DFT results

When Al3 As2 In4 Sb5 (space group R3m, #160) is calculated with r2SCAN, the lattice constant a is 4.425 Å, the lattice constant c is 76.12 Å, the density is 5.012 g/cm³ and the mean distance to the nearest neighbour is 2.668 Å.